{"formula": "La6CoZnIn2", "sg": "R-3", "xc": "r2SCAN", "heat of formation [eV atom⁻¹]": -0.30}
{"formula": "TlHg2PdF8", "sg": "P-1", "xc": "r2SCAN", "heat of formation [eV atom⁻¹]": -1.60}
{"formula": "RbK2PrV2O8", "sg": "P-3m1", "xc": "r2SCAN", "heat of formation [eV atom⁻¹]": -2.74}
{"formula": "Cu3Ag", "sg": "C2/m", "xc": "r2SCAN", "heat of formation [eV atom⁻¹]": 0.08}
{"formula": "CsLiUCl5", "sg": "C2/c", "xc": "r2SCAN+U", "heat of formation [eV atom⁻¹]": -2.21}
{"formula": "FrMnCl3", "sg": "P6_3/mmc", "xc": "r2SCAN+U+rVV10", "heat of formation [eV atom⁻¹]": -1.96}
{"formula": "NbPdS2", "sg": "P6_3/mmc", "xc": "r2SCAN", "heat of formation [eV atom⁻¹]": -0.92}
{"formula": "Zr4PtZn", "sg": "I422", "xc": "r2SCAN", "heat of formation [eV atom⁻¹]": -0.51}
{"formula": "Ca4PS2Cl", "sg": "I4/mmm", "xc": "r2SCAN", "heat of formation [eV atom⁻¹]": -2.19}
{"formula": "Ba2Mg2SnSi", "sg": "P4mm", "xc": "r2SCAN", "heat of formation [eV atom⁻¹]": -0.57}
{"formula": "SrLuAuSe3", "sg": "P2_1/m", "xc": "r2SCAN+rVV10", "heat of formation [eV atom⁻¹]": -1.65}
{"formula": "Rb(NH3)2S", "sg": "C2/c", "xc": "r2SCAN+rVV10", "heat of formation [eV atom⁻¹]": -0.47}
{"formula": "WPd12Al3", "sg": "P4/mmm", "xc": "r2SCAN", "heat of formation [eV atom⁻¹]": -0.48}
{"formula": "TiVMoMn", "sg": "F-43m", "xc": "r2SCAN", "heat of formation [eV atom⁻¹]": -0.10}
{"formula": "Li2TaVS4", "sg": "P-6m2", "xc": "r2SCAN", "heat of formation [eV atom⁻¹]": -1.39}
{"formula": "CsErNb6Br18", "sg": "P-31c", "xc": "r2SCAN+rVV10", "heat of formation [eV atom⁻¹]": -1.34}
{"formula": "RbInHfCl6", "sg": "P-31c", "xc": "r2SCAN+rVV10", "heat of formation [eV atom⁻¹]": -1.96}
{"formula": "W3B2", "sg": "P4/mbm", "xc": "r2SCAN", "heat of formation [eV atom⁻¹]": -0.28}
{"formula": "TaSe2S", "sg": "Cmcm", "xc": "r2SCAN+rVV10", "heat of formation [eV atom⁻¹]": -0.74}
{"formula": "FrNH2", "sg": "P2_1/m", "xc": "r2SCAN", "heat of formation [eV atom⁻¹]": -0.36}
{"formula": "BaCuZn2F8", "sg": "P-1", "xc": "r2SCAN+U", "heat of formation [eV atom⁻¹]": -2.75}
{"formula": "NaYSiS4", "sg": "P2_1/m", "xc": "r2SCAN", "heat of formation [eV atom⁻¹]": -1.55}
{"formula": "Mg3GeTe4", "sg": "I-42m", "xc": "r2SCAN+rVV10", "heat of formation [eV atom⁻¹]": -0.67}
{"formula": "La6Ru2Zn", "sg": "C2/m", "xc": "r2SCAN", "heat of formation [eV atom⁻¹]": -0.25}
{"formula": "TlH2I", "sg": "Pmmn", "xc": "r2SCAN+rVV10", "heat of formation [eV atom⁻¹]": -0.34}
{"formula": "Zn2InAs2", "sg": "P-3m1", "xc": "r2SCAN", "heat of formation [eV atom⁻¹]": -0.18}
{"formula": "TaRu3Al2", "sg": "P4/mmm", "xc": "r2SCAN", "heat of formation [eV atom⁻¹]": -0.74}
{"formula": "NaLiInF5", "sg": "C2/c", "xc": "r2SCAN", "heat of formation [eV atom⁻¹]": -2.95}
{"formula": "MnGa2WO8", "sg": "Cmmm", "xc": "r2SCAN+U", "heat of formation [eV atom⁻¹]": -2.06}
{"formula": "Sr4PtAu", "sg": "P4/mmm", "xc": "r2SCAN", "heat of formation [eV atom⁻¹]": -0.62}
{"formula": "Ba2Au6ZnSn", "sg": "C2/m", "xc": "r2SCAN", "heat of formation [eV atom⁻¹]": -0.53}
{"formula": "C14H12MnN2O6", "sg": "P2_1/c", "xc": "r2SCAN+rVV10", "heat of formation [eV atom⁻¹]": -0.41}